Computed values

Calculations on Zn2Mn3O8 (R-3m) with r2SCAN+U yield an E_f of -1.75 eV per atom. Calculations on the (0 0 1) surface of AlCu₃ (Pmmn) with the study of adsorption in HSE06+D4 (starting from r2SCAN's structures) yield a H* adsorption energy ΔE_ads (hybrid DFT, HSE06+D4) of -0.42 eV, a CO adsorption energy (HSE06+D4) of -0.81 eV and a hydrogen adsorption energy minus CO adsorption energy from HSE06 with the D4 dispersion correction of 0.39 eV. Calculations on Ag₂F₈Sn (C2/m) with r2SCAN yield a highest magnetic moment on any atom of 0.54 μ_B, a spontaneous magnetization of 0.00 T and an energy gain of the FM state over the most stable alternative spin configuration of -4 meV per magnetic atom. With PBE0, we obtain for AcCs₂F₅ (Cmcm) an E_f of -3.54 eV per atom.